First-principles data

| Formula | Theory | Remark | Result |
|---|---|---|---|
| Pt(001)/fluorite-structured CdF₂(110) | r²SCAN+rVV10 with HSE06 band edges | - | n-type SBH 1.65 eV |
| InGaSb₂(100) [zincblende (110)] deposited on SnSb₂Te₄(0001) | r²SCAN+rVV10 with HSE06 band edges | - | VBO (InGaSb₂ − SnSb₂Te₄) 0.457 eV; CBO (InGaSb₂ − SnSb₂Te₄) 0.351 eV |
| Al/Cd₂SeTe(001) Schottky contact | r²SCAN with HSE06 band edges | this method failed a lab check: a barrier's change between two contacts on one III–V crystal; this method failed a lab check: a barrier's change between two nitrides or other such compounds on Si or Ge | n-type SBH -0.0913 eV; p-type SBH 1.19 eV |
| P63/mmc Lu(10-10) on I-42d ZnSnAs2(101) | r²SCAN+rVV10 with HSE06 band edges | this method failed a lab check: a barrier's change between two metals on one substrate | n-type SBH 0.152 eV; p-type SBH 0.492 eV |
| WN(0001)/Sb₂Te₃(0001) interface | r²SCAN+rVV10 | - | shortest nearest-neighbour distance across the interface 2.70 Å; interfacial dipole 0.927 eV |
| 1L-WTeS/1L-phosphorene | r²SCAN+rVV10 | - | binding energy between the layers 18.3 meV/Å²; interlayer separation 3.41 Å; interfacial dipole -0.00138 eV |
| Cmcm SrSn(010) on C2/c SrGeO3(11-1) | r²SCAN+rVV10 | - | shortest nearest-neighbour distance across the interface 2.33 Å; interfacial dipole -0.921 eV |
| Cu(111)/Ca₂SnO₄(010) interface | r²SCAN+rVV10 | this method failed a lab check: work of separation | ideal work of separation (W_sep) 1.47 J m-2 |
| FeRh(100)/NaBr(100) | r²SCAN+rVV10 with HSE06 band edges | this method failed a lab check: a barrier's change between two metals on one substrate | n-type SBH 1.25 eV; p-type SBH 4.08 eV |
| TiRe(110)/monoclinic Al₂O₃(100) interface | r²SCAN+rVV10 | this method failed a lab check: work of separation | ideal work of separation (W_sep) 1.00 J m-2 |
| MoSe₂(0001) deposited on SrTiN₂(001) | r²SCAN+rVV10 with HSE06 band edges | - | VBO (MoSe₂ − SrTiN₂) -0.600 eV; CBO (MoSe₂ − SrTiN₂) -1.12 eV |
| β-Al0.75In0.25GaO3/β-Al1.5In0.25Ga0.25O3 on β-Ga2O3(001) | a dielectric-dependent hybrid + SOC | this method failed a lab check: barrier for holes | VBO (β-Al₀.₇₅In₀.₂₅GaO₃ − β-Al₁.₅In₀.₂₅Ga₀.₂₅O₃) 0.289 eV |